Calculated properties

Task: estimate the GGA-PBEsol result for the band of the skeletal bend at CH bonded to two C and Ru (mixed with the Ru-C stretch of C bonded to O and Ru; skeletal bend at Ru bonded to six C and O; the lower in wavenumber of 2 such; one mode per cell) at the reacting site after the step Ru(chd)(CO)3 → Ru(chd)(CO)2* + CO (chd = 1,3-cyclohexadiene) on α-cristobalite SiO2(101) with 4.9 single silanols per nm² (1.6 nm² cell) (remark: not checked against measurements; the product may have lower forms).
Answer: out-of-plane IR intensity per cell 0.1 km/mol

Task: estimate the rev-vdW-DF2 result for the band of the antisymmetric deformation of CH3 bonded to Si (mixed with the antisymmetric deformation of CH3 bonded to Ru and Si; 2 modes per cell) at the reacting site after the step SiHMe3 → SiMe3* + H* on bare Ru(0001) (1.0 nm² cell) (remark: not checked against measurements; the product may have lower forms).
Answer: out-of-plane IR intensity per cell 0.4 km/mol

Q: What does GGA-PBEsol give for the band of the bend of SiH bonded to three Si (4 modes per cell) at the reacting site after the step Si-H* + RuCp2 → Si-Ru(C5H5)* + CpH on H/Si(100)-(2×1) at 1 ML coverage (one H on each dimerized Si) (1.2 nm² cell) (remark: not checked against measurements; the product may have lower forms)?
A: The out-of-plane IR intensity per cell is 0.4 km/mol.

Task: estimate the GGA-PBEsol result for the band of the less bonded N-H stretch of hydrogen-bonded NH2 bonded to Hf and Si (one mode per cell) at the reacting site after the step N-H* + HfI4 → N-HfI3* + HI on β-Si3N4(0001) surface terminated with 6.0 NH2 and 6.0 NH per nm² (1.5 nm² cell) (remark: not checked against measurements; the product may have lower forms).
Answer: out-of-plane IR intensity per cell 13 km/mol